DFT results

a Ga4AgCa(110) slab (space group C2/m) (15.3 Å slab) was studied in TM, where its work function equals 3.85 eV.
an AlAu(100) slab (space group Pnma) (15.5 Å slab) was studied in PBEsol, where its work function equals 4.37 eV.
a La2Ca3(11-20) slab (space group R-3m) (3.7 Å slab) was studied in r2SCAN, where its work function equals 2.89 eV.
Within HSE06, a GaZnNb(100) slab (space group P4/nmm) (7.3 Å slab) is found to have a work function of 4.40 eV.
The (10-10) surface of Y3Ir2AgIn3 (space group P-62m) (19.7 Å film) was studied in optB88-vdW, where its work function equals 3.07 eV.
Within r2SCAN, a film, in (001) orientation, of Pt3La3P2 (about 8 Å thick, orientation given in the ordered crystal's axes, with silver in place of the outermost platinum) is found to have a work function of 3.56 eV.
Within HSE06, a HgSn5Se6(010) slab (space group C2/m) (18.8 Å slab) (remark: doubtful: this k-mesh is coarse for a metal) is found to have a work function of 4.48 eV.
The (001) surface of TbZn3 (space group Pnma) (4.9 Å film) was studied in EV93, where its work function equals 2.62 eV.
a CuNi3(010) slab (space group C2/m) (7.4 Å slab) was studied in vdW-DF2, where its work function equals 4.89 eV.
Within PBEsol, the (10-10) surface of Zr6Al2P (space group P-62m) (13.0 Å film) is found to have a work function of 3.81 eV.
Within r2SCAN, an Au4Pd2Ti(100) slab (space group C2/m) (4.5 Å slab) is found to have a work function of 4.99 eV.
Within rMS-RPBEl, a Zn2LaMg2(100) slab (space group I4/mmm) (4.3 Å slab) is found to have a work function of 3.24 eV.
Within r2SCAN, a Ti2CSb(11-20) slab (space group P63/mmc) (8.0 Å slab) is found to have a work function of 4.20 eV.
a PdPt2Ti2(100) slab (space group P4/mbm) (7.3 Å slab) was studied in HISS+SOC, where its work function equals 4.47 eV.
a Ru6Ti5As(001) slab (space group Immm) (12.9 Å slab) was studied in r2SCAN, where its work function equals 4.64 eV.
an Al2ZnBa2(010) slab (space group Immm) (13.7 Å slab) was studied in PBEsol, where its work function equals 3.14 eV.
Within PBEsol, a Mo2WNb3(001) slab (space group Imma) (6.8 Å slab) is found to have a work function of 4.70 eV.
A sheet of HfTaSe (space group P4/nmm) (1 layer) was studied in rVV10, where its work function equals 4.20 eV.
a Sc4SiSe3(100) slab (space group I4/mmm) (13.5 Å slab) was studied in PBEsol, where its work function equals 3.39 eV.
Within HSE06, an Al8Cu3Ag2(110) slab (space group Cmmm) (20.5 Å slab) (remark: doubtful) is found to have a work function of 4.41 eV.
Within PBEsol, a gallium-for-platinum substitution (GaPt) in a sheet of PtSe2 (platinum(IV) selenide) (site fraction 1/12) is found to have a work function of 5.69 eV.
a GaIrRuV(110) slab (space group F-43m) (4.2 Å slab) was studied in vdW-DF-cx, where its work function equals 4.64 eV.
Within PBEsol, a Cu4Sc3Si2(10-10) slab (space group P-62m) (5.5 Å slab) is found to have a work function of 3.53 eV.
Within PBEsol, the (110) surface of MnFe2Ni (space group P4mm) (6.9 Å film) (remark: doubtful) is found to have a work function of 4.67 eV.
The (110) surface of YTi2Ru3 (space group P4/mmm) (4.4 Å film) was studied in BLYP, where its work function equals 3.22 eV.
an Al3CrLa3Ge2(10-10) slab (space group P-62m) (12.4 Å slab) was studied in r2SCAN+rVV10, where its work function equals 2.69 eV.
The (100) surface of IrRhCo2 (space group I-4m2) (7.2 Å film) was studied in vdW-DF-cx, where its work function equals 4.79 eV.
Within HSE12, a (110) film of Ru2Co2NiSi10 (about 9 Å thick (on the ordered crystal's own axes), with W for the outermost Co) is found to have a work function of 4.15 eV.
an In3NiPd(10-10) slab (space group P-3m1) (11.5 Å slab) was studied in PBEsol, where its work function equals 4.46 eV.
an AlRh5(010) slab (space group Cmmm) (11.4 Å slab) was studied in LDA, where its work function equals 5.11 eV.
The (10-10) surface of Zr3CoNi2Al3 (space group P-62m) (5.9 Å film) was studied in r2SCAN+rVV10, where its work function equals 3.62 eV.
a Pd3Ta(100) slab (space group Pmmn) (6.8 Å slab) was studied in r2SCAN, where its work function equals 4.77 eV.